Simulation summary

fluorinated (-111) surface of monoclinic HfO2 with 18.3 F atoms per nm², ligand transfer F* + BCl3 → Cl* + BFCl2, which hands Cl to a top Hf atom (originally bonded to 5 F and 3 O), 1.31 nm² cell
functional: RPBE//r2SCAN+rVV10
remark: r2SCAN+rVV10 missed its lab check on barriers; a lower path may exist; a surface atom is also pulled from its site; the product has a lower form; the starting site has a lower form; the surface is metastable, as it has a lower form
overall barrier (largest rise from any state to a later one, desorption included): 0.84 eV

gas-phase dissociative electron attachment e⁻ + SnMe3(NHtBu) → SnMe3 + NHtBu⁻
functional: r2SCAN-D4//ωB97X-D3(BJ)
remark: not checked against measurements
thermochemical threshold energy at 0 K: 2.15 eV

self-supporting (100)-cut sheet of tetragonal anatase (I41/amd) TiO2 made up of 3 layers of cations, bare
functional: r2SCAN+rVV10
remark: not checked against measurements; it may have no barrier to the lower form; only metastable
surface stress along the cell's 3.77 Å edge (positive if tensile): 2.67 N/m
surface stress perpendicular to the cell's 3.77 Å edge (positive if tensile): 0.67 N/m
magnitude of the shear surface stress along the cell's 3.77 Å edge: 0.00 N/m

titanium (P6_3/mmc), I2-type BSF on (0001), under 3% tensile strain along the plane's normal, counting the work against that constant stress
functional: DFT-r2SCAN
remark: rough
expansion normal to the fault: 0.08 Å